Computed values

SiGe (F-43m) with Tl on 1.56% of the Si sites (3.7×10²⁰ cm⁻³), ordered alloy, periodic array of neutral dopants, at the undoped r2SCAN lattice, site symmetry -43m; DFT-r2SCAN (remark: not checked against measurements); average bond length around Tl 2.577 angstrom; Tl offset from the regular lattice position 0.00 angstrom; average nearest-neighbor distance of the replaced atom in the undoped crystal 2.402 angstrom